Calculated properties

Formula & Functional & Remark & Result \\
\hline
Pm-3m LaPd$_{3}$(111) on a Fm-3m CaF$_{2}$(111) substrate & r²SCAN+rVV10 & this method failed a lab check: work of separation & ideal work of separation 0.58 J m⁻² \\
Sr on In$_{2}$AsP(110) & r²SCAN with HSE06 band edges & this method failed a lab check: a barrier's change between two contacts on one III–V crystal; this method failed a lab check: a barrier's change between two nitrides or other such compounds on Si or Ge & electron barrier height 0.00 eV; hole barrier height 0.75 eV \\
I-42d CdSnP$_{2}$(110)/P-4m2 InGaP$_{2}$(112) [zincblende (110)] heterostructure, fit 3 & HSE06 & not checked against measurements & valence band discontinuity ΔE$_{v}$ (positive if higher in CdSnP$_{2}$) 0.06 eV; conduction band discontinuity ΔE$_{c}$ (positive if higher in CdSnP$_{2}$) -0.53 eV \\
MgRh on Si(110) & r²SCAN with HSE06 band edges & this method failed its lab check & electron barrier height 0.60 eV; hole barrier height 0.52 eV \\
P4$_{2}$/mnm TiO$_{2}$(100) on a R-3 ZnPtF$_{6}$(11-20) substrate & r²SCAN+rVV10 & - & ideal work of separation 0.81 J m⁻²; minimum interfacial distance 1.90 Å; potential step due to the interface dipole -0.48 eV \\
WSi$_{2}$ on Si(110), with segregated Cl & r²SCAN & - & interfacial energy 1.51 J m⁻² \\
PbTiO$_{3}$/SrSnO$_{3}$ heterojunction, (001) orientation, at the in-plane lattice constant of SrSnO$_{3}$ & a dielectric-dependent hybrid + spin-orbit coupling & - & valence band discontinuity ΔE$_{v}$ (positive if higher in PbTiO$_{3}$) 1.813 eV; calculated bandgap of PbTiO$_{3}$ 2.291 eV; calculated bandgap of SrSnO$_{3}$ 4.281 eV \\
Zr$_{5}$Pb$_{3}$ on ZnSe(001) & r²SCAN with HSE06 band edges & this method failed its lab check & electron barrier height 0.70 eV; hole barrier height 1.59 eV \\